Computed values

amorphous InGaZnO4 generated with a cooling rate of 270 K/ps, Ga atom (bonded to 4 O; 3.08 Å from the defect) (the higher in coupling of 2 such) at an O vacancy holding two H (charge 0; as two H on metals; the missing O was bonded to 2 In and 2 Ga; nearest metals Ga at 1.8 Å, In at 2.1 Å, Ga at 2.4 Å, In at 2.5 Å and In at 3.6 Å); HSE06 on r²SCAN geometries (remark: such values missed their lab check; a learned potential made the glass); ⁷¹Ga C_Q 16.4 MHz